Simulation summary

Q: What does r²SCAN molecular dynamics give for the recoil ejection of Cl from the surface of clean Ge(100)-p(2×2) buckled-dimer surface after addition of 3.1 HCl per nm² (1.28 nm² slab at 0 K, outermost Cl with 1 bond to substrate Ge, launched at 4.051 eV along the outward normal, single run)?
A: The rise of the Cl (at 13.11 fs) is 0.58 Å, the rise of the Cl (at 26.3 fs) is 1.07 Å, the rise of the Cl (at 41.7 fs) is 1.54 Å, the rise of the Cl (at 61.5 fs) is 2.00 Å and the rise of the Cl (at 87.9 fs) is 2.50 Å.